Task: estimate the r2SCAN result for BaNi2SbAs (space group P4/nmm, tetragonal).
Answer: average Bader charge of Ba 1.24 e, average Bader charge of Ni -0.14 e, average Bader charge of Sb -0.45 e and average Bader charge of As -0.52 e